- tetragonal LuTaCN (No. 129): r2SCAN+rVV10 D_calc 13.26 g/cm3, E_hull (compound itself excluded from the hull) 51 meV per atom, cohesive energy Ec 7.75 eV per atom, electronic density of states at the Fermi level N(EF) 0.14 per eV per atom
- Nowotny–Juza LiZnAs: DFT-r2SCAN D_calc 4.86 g/cm3, E_hull (compound itself excluded from the hull) 98 meV per atom, cohesive energy Ec 2.50 eV per atom [lab value: density = 4.58 g/cm³ (zincblende)]
- trigonal RbPd3Bi4 (No. 164): DFT-r2SCAN D_calc 9.25 g/cm3, cohesive energy Ec 3.08 eV per atom, electronic density of states at the Fermi level N(EF) 0.457 per eV per atom
- hexagonal NaCuSe (No. 194): r2SCAN+rVV10 D_calc 4.71 g/cm3, E_hull (compound itself excluded from the hull) 30 meV per atom, cohesive energy Ec 3.37 eV per atom
- Sr3PbO4 (Fmm2): DFT-r2SCAN D_calc 6.35 g/cm3, E_hull (compound itself excluded from the hull) 11 meV per atom, cohesive energy Ec 4.98 eV per atom
- cubic Na3VS4 (No. 217): DFT-r2SCAN D_calc 2.37 g/cm3, E_hull (compound itself excluded from the hull) 35 meV per atom, cohesive energy Ec 3.68 eV per atom
- cubic Cs2RbAlCl6 (No. 225): r2SCAN+rVV10 D_calc 3.18 g/cm3, E_hull (compound itself excluded from the hull) 15 meV per atom, cohesive energy Ec 3.60 eV per atom
- tetragonal Ti3WC4 (No. 123): DFT-r2SCAN D_calc 7.68 g/cm3, cohesive energy Ec 7.30 eV per atom, electronic density of states at the Fermi level N(EF) 0.324 per eV per atom